Formula, Symmetry, System, Theory, Remark, Result, lab value
CeLi₂Au₃, P4/mmm, -, HSEsol, -, density of states within about 0.2 eV of the Fermi level 0.497 states/eV per atom, -
SrMgPt₄Sn₂, R-3m, "uniaxially strained by +1.5% along [0001], zero transverse strain", v2-sregTM, -, density of states within about 0.2 eV of the Fermi level 0.358 states/eV per atom, -
La4SnAsTe2, P2/m, on the lattice of La4GeAsTe2, DFT-LDA, -, density of states within about 0.2 eV of the Fermi level 0.340 states/eV per atom, -
InGa2BAs4, R3m, -, mBEEF, -, density of states within about 0.2 eV of the Fermi level 0.031 states/eV per atom, -
Sr₂Ag₂PSb, P-6m2, -, r²SCAN+rVV10, -, density of states within about 0.2 eV of the Fermi level 0.015 states/eV per atom, -
FeCu4Ni4, I4/mmm, -, DFT (PBEsol), -, density of states within about 0.2 eV of the Fermi level 0.735 states/eV per atom; spin polarisation near the Fermi level -49.22 %; largest spin moment on one atom 2.854 μB, -
hcp Cu, -, +4.5% isotropic strain within the (0001) plane, HSE06 hybrid DFT, -, "density of states within about 0.2 eV of the Fermi level 0.228 states/eV per atom; mean Fermi velocity 14.14 10⁵ m/s; energy relative to the unstrained cell 27.61 meV/atom; mean in-plane stress, positive in tension 9.083 GPa", -
Pt₃Ag₇, C2/m, -0.75% isotropic strain within the (001) plane, HSE06 hybrid DFT, -, density of states within about 0.2 eV of the Fermi level 0.256 states/eV per atom, -
PtPdGe₂, Pmn2₁, -, HSE06 hybrid DFT, -, density of states within about 0.2 eV of the Fermi level 0.235 states/eV per atom, -
InS, Fm-3m, at 1.5 GPa, HSE06 hybrid DFT, -, density of states within about 0.2 eV of the Fermi level 0.413 states/eV per atom; mean Fermi velocity 9.038 10⁵ m/s; enthalpy relative to the I4/mmm structure 144.5 meV/atom, -
MgCoPb, P4/nmm, -, WC, -, density of states within about 0.2 eV of the Fermi level 0.763 states/eV per atom, -
MoPd₂Ag, P4/mmm, at 16 GPa, r2SCAN meta-GGA, -, density of states within about 0.2 eV of the Fermi level 0.648 states/eV per atom; mean Fermi velocity 3.475 10⁵ m/s; spin polarisation near the Fermi level 87.50 %; largest spin moment on one atom 2.344 μB, -
La2Ni2SnSiAs2, P4mm, +1% biaxial strain in the (001) plane, DFT-LDA, -, density of states within about 0.2 eV of the Fermi level 0.625 states/eV per atom, -
Pt₆CdAl, P4/mmm, keeping the Pt₆InAl lattice, HSE06 hybrid DFT, -, density of states within about 0.2 eV of the Fermi level 0.543 states/eV per atom, -
UPb, I4₁/amd, -, rMS-RPBEl, -, density of states within about 0.2 eV of the Fermi level 2.329 states/eV per atom; mean Fermi velocity 1.622 10⁵ m/s; spin polarisation near the Fermi level 67.83 %; largest spin moment on one atom 2.566 μB, -
Sc₂FeVO₆, R3, -1.6% isotropic strain within the (0001) plane, rMS-RPBEl, -, density of states within about 0.2 eV of the Fermi level 0.730 states/eV per atom; spin polarisation near the Fermi level -19.79 %; largest spin moment on one atom 2.543 μB, -
Ag2Al, Cmcm, -, LDA (VWN), -, density of states within about 0.2 eV of the Fermi level 0.272 states/eV per atom, -
TiVN₂, R-3m, -2.25% isotropic strain within the (0001) plane, DFT (PBEsol), -, "density of states within about 0.2 eV of the Fermi level 0.586 states/eV per atom; energy relative to the unstrained cell 16.45 meV/atom; mean in-plane stress, positive in tension -13.13 GPa", -
ZrPo, P6₃/mmc, -, PBEsol+SOC, "doubtful: the average over energy may be far from the value at the Fermi level itself, and can even change the other way", density of states within about 0.2 eV of the Fermi level 0.560 states/eV per atom, -
CoRu₂Cu, P4/mmm, -, rSCAN, -, density of states within about 0.2 eV of the Fermi level 1.204 states/eV per atom; mean Fermi velocity 3.297 10⁵ m/s; spin polarisation near the Fermi level 0.47 %; largest spin moment on one atom 1.363 μB, -
In₂NbBr₆, C2/m, -, DFT (PBEsol), -, density of states within about 0.2 eV of the Fermi level 0.914 states/eV per atom, -
HgRu₂P, Cmcm, -, r2SCAN meta-GGA, -, density of states within about 0.2 eV of the Fermi level 0.734 states/eV per atom, -
Cu₂CrCl₆, R3, -, rev-vdW-DF2, -, density of states within about 0.2 eV of the Fermi level 0.827 states/eV per atom; spin polarisation near the Fermi level 90.57 %; largest spin moment on one atom 2.565 μB, -
Pt₅ZnP, P4/mmm, -, HSE06 hybrid DFT, -, density of states within about 0.2 eV of the Fermi level 0.301 states/eV per atom, -
PdNiInSn, P4mm, on the lattice of PdNiInBi, rMS-RPBEl, -, density of states within about 0.2 eV of the Fermi level 0.416 states/eV per atom; mean Fermi velocity 6.340 10⁵ m/s, -
RuAg₃Cu₄, P2/m, -, DFT (PBEsol), -, density of states within about 0.2 eV of the Fermi level 0.417 states/eV per atom; shear modulus (Hill average) 56.22 GPa; Young's modulus (Hill average) 151.1 GPa; Poisson's ratio (Hill average) 0.344; longitudinal speed of sound in a polycrystal 4.794 km/s; transverse speed of sound in a polycrystal 2.339 km/s, -
Y3CuAg2Sn3, P-62m, -, SCAN, -, density of states within about 0.2 eV of the Fermi level 0.557 states/eV per atom, -
MnS2, P-3m1, +2.4% biaxial strain in the (0001) plane, DFT-LDA, -, density of states within about 0.2 eV of the Fermi level 0.703 states/eV per atom; mean Fermi velocity 2.833 10⁵ m/s; spin polarisation near the Fermi level -48.35 %; largest spin moment on one atom 2.402 μB; magnetocrystalline anisotropy (positive for an easy axis) -0.069 meV/atom; magnetocrystalline anisotropy per volume (positive for an easy axis) -0.723 MJ/m³, "unstrained MnS2 (pyrite, Pa-3): ordered moment 5 μB (for Mn)"
Sr₂Rh₂GeSi, P4mm, -2% isotropic strain within the (001) plane, vdW-DF3-opt1, -, "density of states within about 0.2 eV of the Fermi level 0.531 states/eV per atom; mean in-plane stress, positive in tension -2.587 GPa", -
Co₂Pt₇, P-31m, -, r²SCAN+rVV10, -, density of states within about 0.2 eV of the Fermi level 0.806 states/eV per atom; spin polarisation near the Fermi level -20.86 %; largest spin moment on one atom 2.239 μB, -
VCrMnGe, F-43m, "uniaxially strained by -3.6% along [110], zero transverse strain", r²SCAN-L, doubtful, density of states within about 0.2 eV of the Fermi level 0.641 states/eV per atom; mean Fermi velocity 2.214 10⁵ m/s; spin polarisation near the Fermi level -91.96 %; largest spin moment on one atom 1.499 μB, -
Ge, R-3m, -, r2SCAN meta-GGA, -, density of states within about 0.2 eV of the Fermi level 0.444 states/eV per atom; mean Fermi velocity 14.57 10⁵ m/s, -